Simulation summary

Formula	System	Functional	Remark	Result
bare Cu(111) slab	reaction RuCpEt(CO)2 → C9H9O2Ru* + H* (by C-H scission; RuCpEt(CO)2 = dicarbonyl(cyclopentadienyl)(ethyl)ruthenium), surface cell area 0.88 nm², p = 10 Pa	transition-state theory on r²SCAN+rVV10	this method missed its lab check on sticking probabilities; a lower path may exist; with estimated vibrations	log10 A (s⁻¹), reaction from the adsorbed state, 250 °C 11.6; log10 of the rate constant from the adsorbed state in s⁻¹ at 250 °C 0.9
OH-terminated amorphous HfO2 (6.7 OH nm⁻²)	reaction [C5H7O2]* + HfCp(NMe2)3 → NMe2* + [C5H7O2]Hf(C5H5)(NMe2)2* (HfCp(NMe2)3 = (cyclopentadienyl)tris(dimethylamido)hafnium) at a full inhibitor layer of acetylacetone (enol) (bound by Hacac + OH* → C5H7O2* + H2O; 3.3 per nm²), less one molecule per cell,, surface cell area 1.19 nm², p = 10 Pa	transition-state theory on r²SCAN+rVV10	not checked against measurements; a higher saddle may lie on the way; from a constrained structure, not a true saddle; one patch of a glass that a learned potential made; with estimated vibrations	log10 A (s⁻¹), reaction from the adsorbed state, 250 °C 10.6; log10 of the rate constant from the adsorbed state in s⁻¹ at 250 °C -13.4
bare Ru(0001) slab	reaction Ti(NMe2)4 → C8H23N4Ti* + H* (by C-H scission; Ti(NMe2)4 = tetrakis(dimethylamido)titanium) at a full inhibitor layer of acetylacetone (enol) (bound by Hacac → C5H7O2* + ½ H2; 2.5 per nm²), less one molecule per cell,, surface cell area 1.57 nm², p = 10 Pa	transition-state theory on r²SCAN+rVV10	not checked against measurements; with estimated vibrations	log10 A (s⁻¹), reaction from the adsorbed state, 250 °C 8.1; log10 of the rate constant from the adsorbed state in s⁻¹ at 250 °C 5.0
bare TiN(100)	reaction acetone → C3H5O* + H* (by C-H scission, with the H going to the surface's N), 1.16 nm² cell, gas at 10 Pa	transition-state theory on r²SCAN+rVV10	this method missed its lab check on sticking probabilities; its electronic state is in doubt; with estimated vibrations	log10 A (s⁻¹), reaction from the adsorbed state, 250 °C 14.2; log10 of the rate constant from the adsorbed state in s⁻¹ at 250 °C 4.3
OH-terminated amorphous Al2O3 (7.2 OH nm⁻²)	reaction [C5H7O2]* + AlMe2(OiPr) → Me* + [C5H7O2]AlMe(OiPr)* (AlMe2(OiPr) = isopropoxodimethylaluminium) at a full inhibitor layer of acetylacetone (enol) (bound by Hacac + OH* → C5H7O2* + H2O; 3.6 per nm²), surface cell area 1.11 nm², p = 10 Pa	transition-state theory on r²SCAN+rVV10	not checked against measurements; a higher saddle may lie on the way; an unconfirmed saddle; one patch of a glass that a learned potential made; the slab has a lower form; with estimated vibrations	log10 A (s⁻¹), reaction from the adsorbed state, 250 °C 13.1; log10 of the rate constant from the adsorbed state in s⁻¹ at 250 °C -9.3
OH-terminated amorphous Ta2O5 (4.7 OH nm⁻²)	reaction O-[C3H9Si]* + HfCl4 → O-HfCl3* + [C3H9Si]Cl at a full inhibitor layer of (dimethylamino)trimethylsilane (bound by SiMe3(NMe2) + H* → SiC3H9* + C2H7N; 3.9 per nm²), less one molecule per cell,, surface cell area 1.27 nm², p = 10 Pa	transition-state theory on r²SCAN+rVV10	not checked against measurements; one patch of a glass that a learned potential made; the slab has a lower form; with estimated vibrations	log10 A (s⁻¹), reaction from the adsorbed state, 250 °C 13.1; log10 of the rate constant from the adsorbed state in s⁻¹ at 250 °C -6.8
non-crystalline Si3N4 with 4.3 surface NH2 and 4.3 surface NH per square nanometer	reaction N-H* + Hf(NO3)4 → N-Hf(NO3)3* + HNO3 at a full inhibitor layer of acetylacetone (enol) (bound by Hacac + NH2* → C5H7O2* + NH3; 3.4 per nm²), surface cell area 1.16 nm², p = 10 Pa	transition-state theory on r²SCAN+rVV10	not checked against measurements; from a constrained structure, not a true saddle; its edge-sharing tetrahedra may be unusually reactive; one patch of a glass that a learned potential made; the slab has a lower form; with estimated vibrations	log10 A (s⁻¹), reaction from the adsorbed state, 250 °C 13.1; log10 of the rate constant from the adsorbed state in s⁻¹ at 250 °C -36.1
amorphous SiO2 with 4.1 OH per nm²	reaction O-H* + HfCpCl3 → O-HfCl3* + CpH (HfCpCl3 = trichloro(cyclopentadienyl)hafnium) at a full inhibitor layer of (dimethylamino)trimethylsilane (bound by SiMe3(NMe2) + H* → SiC3H9* + C2H7N; 2.8 per nm²), less one molecule per cell,, 1.45 nm² cell, gas at 10 Pa	transition-state theory on r²SCAN+rVV10	not checked against measurements; one patch of a glass that a learned potential made; the slab has a lower form; with estimated vibrations	log10 A (s⁻¹), reaction from the adsorbed state, 250 °C 11.4; log10 of the rate constant from the adsorbed state in s⁻¹ at 250 °C -1.9
OH-terminated amorphous TiO2 (4.1 OH nm⁻²)	reaction O-H* + MoCl5 → O-MoCl4* + HCl at a full inhibitor layer of ethanol (bound by EtOH + OH* → C2H5O* + H2O; 4.1 per nm²), less one molecule per cell,, surface cell area 1.46 nm², p = 10 Pa	transition-state theory on r²SCAN+rVV10	not checked against measurements; from a constrained structure, not a true saddle; one patch of a glass that a learned potential made; the products lie above the transition state; with estimated vibrations	log10 A (s⁻¹), reaction from the adsorbed state, 400 °C 13.2; log10 of the rate constant from the adsorbed state in s⁻¹ at 400 °C 4.8
bare Mo(110) slab	reaction CF3C2H4SH → C3H4F3S* + H* (by C-H scission), surface cell area 1.12 nm², p = 10 Pa	transition-state theory on r²SCAN+rVV10	this method missed its lab check on sticking probabilities; with estimated vibrations	log10 A (s⁻¹), reaction from the adsorbed state, 250 °C 12.5; log10 of the rate constant from the adsorbed state in s⁻¹ at 250 °C 7.7
bare W(110)	reaction [C4H7O]* + Hf(NEtMe)4 → NEtMe* + [C4H7O]Hf(NEtMe)3* (Hf(NEtMe)4 = tetrakis(ethylmethylamido)hafnium) at a full inhibitor layer of butanal (bound by butanal → C4H7O* + ½ H2; 4.0 per nm²), 1.48 nm² cell, gas at 10 Pa	transition-state theory on r²SCAN+rVV10	not checked against measurements; from a constrained structure, not a true saddle; the top may be a constrained point on the way into the layer; with estimated vibrations	log10 A (s⁻¹), reaction from the adsorbed state, 250 °C 9.4; log10 of the rate constant from the adsorbed state in s⁻¹ at 250 °C -26.6
monoclinic ZrO2(-111), hydroxylated (4.5 bridging OH per nm²)	reaction Ru(tmm)(CO)3 → Ru(tmm)(CO)2* + CO (Ru(tmm)(CO)3 = tricarbonyl(trimethylenemethane)ruthenium) at a full inhibitor layer of butylphosphonic acid (bound by BuPO3H2 + OH* → PC4H10O3* + H2O; 4.5 per nm²), less one molecule per cell,, surface cell area 1.33 nm², p = 10 Pa	transition-state theory on r²SCAN+rVV10	not checked against measurements; a surface atom is drawn up, over an unknown barrier; from a constrained structure, not a true saddle; the reference layer relaxed to a lower form; with estimated vibrations	log10 A (s⁻¹), reaction from the adsorbed state, 250 °C 12.9; log10 of the rate constant from the adsorbed state in s⁻¹ at 250 °C -47.5
a-Si2N2O (NH2: 1.7 nm⁻², OH: 3.4 nm⁻², NH: 3.4 nm⁻²)	reaction N-H* + B2H6 → N-B2H5* + H2, surface cell area 1.18 nm², p = 10 Pa	transition-state theory on r²SCAN+rVV10	this method missed its lab check on sticking probabilities; a lower path may exist; its edge-sharing tetrahedra may be unusually reactive; one patch of a glass that a learned potential made; other bonds change too; the slab has a lower form; with estimated vibrations	log10 A (s⁻¹), reaction from the adsorbed state, 250 °C 11.5; log10 of the rate constant from the adsorbed state in s⁻¹ at 250 °C -0.2